According to GGA-PBEsol, Co1 Ni5 (P4/mmm, #123) ((001)-plane biaxial strain: +0.5%) has a net magnetization of 0.79 Bohr magnetons per atom. According to LDA, Au3 Cr1 (Pm-3m, #221) (120-degree spiral spin configuration) has a net magnetization of 0.00 Bohr magnetons per atom. According to v2-sregTM, Sc2Mn4SiGeC2 (Amm2) has a net magnetization of 0.58 Bohr magnetons per atom. According to PBEsol+SOC, Ga1 Mn2 N1 Ru1 (P4/mmm, #123) has a net magnetization of 0.86 Bohr magnetons per atom.